VSi [P2$_{1}$3, no. 198] by HSE06 (remark: doubtful: it includes the strain energy of another functional's geometry) -> ΔE$_{f}$ -0.5 eV per atom
VW$_{2}$MoSi$_{8}$ [Pmmm, no. 47] by PET-OMat-S (machine-learned potential) -> bulk elastic modulus 201 GPa
L12 Fe$_{3}$Pt [Pm$\bar{3}$m, no. 221] by LDA -> net spin moment 0.0 μ_B/atom; vs lab value: saturation moment per atom = 2.24 μB (Cu3Au type, 0 K, ordered state)
Lu$_{2}$Mn$_{3}$NiSi$_{4}$ [C222, no. 21] by PBEsol -> V/N 14 Å³ per atom
Tl$_{2}$PdHgCl$_{6}$ [C2/m, no. 12] by r²SCAN (remark: without LO-TO splitting) -> highest phonon wavenumber at q = 0 (without LO–TO splitting) 354 cm-1
Ru2GeSb [Pmc21] by SOGGA11 -> ΔE$_{f}$ -0.2 eV per atom
BiFeO3 [R-3c] by PBEsol -> DOS within ~0.4 eV of E$_{F}$ 0.614 states/eV per atom, spin polarisation near the Fermi level -60.16 %, maximum atom-resolved spin moment 2.649 μ_B; vs lab value: BiFeO3 (perovskite, R3c): ordered moment = 3.7 μB (for Fe, neutron diffraction)
SO3 [P21/c], +3% biaxial strain in the (010) plane, other dimensions held by PET-OMAD-S+D3(BJ) (machine-learned potential) -> strain energy 1.335 meV/atom, average in-plane stress (tensile positive) 0.453 GPa
Hf2GaO [P63/mmc] by HSE06 -> ΔE$_{f}$ -1.3 eV per atom
B$_{3}$PAsSb [Imm2, no. 44] by PBEsol -> V/N 14 Å³ per atom
LaFeCo$_{2}$ [C2/m, no. 12] by HSE12 -> DOS within ~0.4 eV of E$_{F}$ 0.491 states/eV per atom, spin polarisation near the Fermi level -30.18 %, maximum atom-resolved spin moment 3.201 μ_B
Al$_{5}$N$_{2}$As$_{3}$ [R3m, no. 160] by HSEsol -> calculated energy gap 0.0 eV
La₂SeSO₆Cl₂ [Pm] by PBEsol (remark: doubtful: two programs disagree under PBEsol) -> average electron effective mass 3.18 m_e
KNbO3 [Amm2] by r²SCAN -> average high-frequency dielectric constant 4.894, n$_{∞}$ (orientational average) 2.212; vs lab value: electronic permittivity = 4.69, refractive index = 2.3
SrCa$_{2}$Zr$_{3}$N$_{6}$ [C2/m, no. 12] by HSE06 -> average bond length from Ca to its 6 closest atoms 2.525 Å, average bond length from Sr to its 6 closest atoms 2.563 Å
TiMoGe$_{2}$Si$_{2}$ [C2, no. 5] by r²SCAN -> V/N 15 Å³ per atom